DFT results

(V_O + S) near the interface of amorphous SiO₂ with overlying orthorhombic Hf₀.₅Zr₀.₅O₂(100), 0.7 Å into the orthorhombic Hf0.5Zr0.5O2 from interface 1 by HISS (remark: one site in one model; shallow levels aren't counted; the defect moves or rebonds away from this site; includes a wider rearrangement of the stack; a more oxidized form may be more stable) => preferred charge state with EF at the top of the valence band of orthorhombic Hf₀.₅Zr₀.₅O₂ 6 e, favored charge state at EF = EC of orthorhombic Hf₀.₅Zr₀.₅O₂ 0.00 e